First-principles data

r2SCAN predicts that Si substituting for Ni at the coincidence interface of Si-terminated NiSi2(111) with N-terminated TiN(111) (one antisite atom per 0.88 nm², matched at 7:12 surface cells, rotated by 10.9°, TiN strained by -2.8% and -2.8%) (remark: not checked against measurements; an idealized interface, with no sites tried inside the TiN) has a solute segregation energy to the energetically preferred site from a substitutional site in bulk NiSi2 (negative if bound) of -1.54 eV.

PBEsol predicts that Cu substituting for Si at the (111)[1-10] Σ3 symmetric tilt grain boundary in fluorite-type NiSi2 (area per solute atom of 0.88 nm²) (remark: not checked against measurements) has a solute segregation energy to the energetically preferred site from a substitutional site in bulk NiSi2 (negative if bound) of 1.30 eV.

r2SCAN predicts that As_Si at the NiSi2(111) (Si-terminated)/TaN(0001) (WC-type, Ta-terminated) coincidence interface (on the most loosely packed Si site, 0.88 nm²/solute, 7:12 matched surface cells, rotated 10.9°, TaN strained by -1%/-1%) (remark: not checked against measurements; an idealized interface, with no sites tried inside the TaN) has an energy change on moving the solute from a substitutional site in bulk NiSi2 to the segregation site of -0.45 eV.

r2SCAN gives As substituting for Si at the coincidence interface of Si-terminated NiSi2(111) with Si-terminated 3C-SiC(111) (substituting for Si 2.4 Å from the interface plane, one solute atom per 1.13 nm², matched at 9:13 surface cells, rotated by 13.9°, SiC strained by 2.9% and 2.9%) (remark: not checked against measurements; an idealized interface, with no sites tried inside the SiC) an energy change on moving the solute from a substitutional site in bulk NiSi2 to the segregation site of 0.06 eV.